DFT results

[r2SCAN] HfC [Fm-3m], in tension along [110], other stresses relaxed: distance between the Hf-C neighbours that the load stretches most (at 0% tensile strain) = 2.320 Å, distance between the Hf-C neighbours that the load stretches most (at 1% tensile strain) = 2.329 Å, distance between the Hf-C neighbours that the load stretches most (at 2.5% tensile strain) = 2.343 Å, distance between the Hf-C neighbours that the load stretches most (at 5% tensile strain) = 2.368 Å, distance between the Hf-C neighbours that the load stretches most (at 7.5% tensile strain) = 2.395 Å, distance between the Hf-C neighbours that the load stretches most (at 10% tensile strain) = 2.422 Å